Computed values

* trilithium vanadate [Pmn2_1]: r2SCAN meta-GGA ⟨V_Bader⟩(Li) 3.0 Å³, ⟨V_Bader⟩(V) 7.3 Å³, ⟨V_Bader⟩(O) 16.8 Å³
* Ru2SeS3 [P2_1]: r2SCAN meta-GGA ⟨V_Bader⟩(Ru) 14.1 Å³, ⟨V_Bader⟩(Se) 17.3 Å³, ⟨V_Bader⟩(S) 16.0 Å³
* MgPd6Si4 [P-6m2]: r2SCAN meta-GGA Fermi-level DOS projected onto Pd 4d orbitals (per eV per Pd atom) 0.17, Fermi-level DOS projected onto Si 3p orbitals (per eV per Si atom) 0.38
* Nd4N2Te3 [Pnma]: r2SCAN+rVV10 shifted to the HSE06 gap na(589 nm) 3.13, index of refraction for b-polarized light (589 nm) 3.64, refractive index nc at 589 nm 3.25
* Ca2Pt2Ga3Sn [Cm]: r2SCAN meta-GGA theoretical band-gap energy 0.00 eV
* layered perovskite KLaTiO4: r2SCAN meta-GGA shear elastic modulus 48.9 GPa, modulus of elasticity in tension 127 GPa, Poisson's ratio 0.29, mass density 4.85 g/cm³, B 101 GPa, universal elastic anisotropy index 0.81
* Ba4RhCu [P2/m]: r2SCAN+rVV10 Vzz(Rh) -2.56 ×10²¹ V/m², (Vxx − Vyy)/Vzz at the Rh site 0.98, Vzz(Cu) -1.87 ×10²¹ V/m², (Vxx − Vyy)/Vzz at the Cu site 0.70, magnitude of CQ(Cu) 9.96 MHz, highest-frequency Cu NQR line 5.37 MHz
* BaPd6Si4 [P-6m2]: r2SCAN meta-GGA avg. Bader charge (Ba) 1.23 e, avg. Bader charge (Pd) -0.46 e, avg. Bader charge (Si) 0.38 e
* Mg3Pd7P4 [C2/m]: r2SCAN meta-GGA E_f -0.60 eV atom⁻¹
* Sc3TiPt4 [I4/mmm]: r2SCAN meta-GGA Vzz(Ti) -0.26 ×10²¹ V/m², (Vxx − Vyy)/Vzz at the Ti site 0.00, magnitude of CQ(Ti) 1.54 MHz, highest-frequency Ti NQR line 0.330 MHz
* LiLa4CuO8 [Cmmm]: r2SCAN meta-GGA electron density-of-states effective mass 5.5 m0, NC (300 K) 3.2e+20 cm^-3, spacing of the two lowest CBs 2.98 eV, hole effective mass mh* 2.2 m0, DOS effective mass m*_DOS (holes) 4.8 m0, valence band effective density of states Nv at 300 K 2.6e+20 cm^-3
* BaPt2Cu3 [P6/mmm]: r2SCAN meta-GGA ε2^inter(0.5 eV) 15, ε2^inter(0.75 eV) 24, ε2^inter(1 eV) 46, ε2^inter(1.25 eV) 25, ε2^inter(1.5 eV) 17, ε2^inter(2 eV) 16
* Li2ZrSnSe4 [P2/m]: r2SCAN meta-GGA volume 22.4 Å3/atom
* K2Li2HfSe4 [C2/m]: r2SCAN meta-GGA electron density-of-states effective mass 1.7 m0, NC (300 K) 5.8e+19 cm^-3, spacing of the two lowest CBs 1.38 eV, hole effective mass mh* 0.74 m0, DOS effective mass m*_DOS (holes) 1.9 m0, valence band effective density of states Nv at 300 K 6.5e+19 cm^-3
* Mn(PO4)F [P2_1/c]: r2SCAN+U valence band effective density of states Nv at 300 K 5.2e+20 cm^-3, VB1–VB2 splitting in the spin channel of the VBM 0.00 eV, E_VBM − E_VBM(opposite spin) 0.09 eV
* Tl2PuGeSe4 [P2/m]: HSE06 hybrid DFT theoretical lowest direct bandgap 0.30 eV